Calculated properties

PBEsol run on VCo₂Si₃ (R3m), Pt-for-Co substitution (Pt_Co) (next to 7 Si and 1 V), 1 in every 8 substituted finished: substitution energy E_sub = -0.37 eV
LDA run on Ca₂CdI₆ (P3̄1m), neutral vacant Ca site (Vac_Ca), 27-atom simulation cell, with respect to the elemental phases (remark: doubtful: it includes the strain energy of another functional's geometry) finished: defect formation energy = 6.78 eV
r2SCAN run on Fr2WF6 (Fm-3m) (remark: doubtful: the average over energy may be far from the value at the Fermi level itself, and can even change the other way) finished: density of electronic states g(E) within roughly 0.4 eV on either side of the Fermi level = 0.935 states/eV per atom
PBEsol run on Zr3GeO8 (I-42m), Rh substituting for Zr (8-fold site), 1 in 6 finished: calculated largest energy gap near the Fermi level = 1.375 eV, calculated energy of the lowest unoccupied state relative to the highest occupied state = 0.024 eV
r2SCAN run on (0 1 0) Ba₂CN₂Br₂ surface (C2/m), 4.6 Å thick layer finished: calculated E_gap = 3.58 eV
PBEsol run on rock-salt HfN (Fm-3m), Lu substituting for Hf, 1 in 27 (remark: doubtful: two programs disagree under PBEsol) finished: substitution energy E_sub = -0.25 eV
r2SCAN+D3(BJ) run on ScInS3 (P21/m) finished: electron effective mass m* = 0.93 m_e
MS-B86bl run on Ag2HgGeSSe3 (Cm), (010) surface, 8.3 Å film (remark: doubtful: it includes the strain energy of another functional's geometry) finished: surface energy per unit area = 0.11 J/m2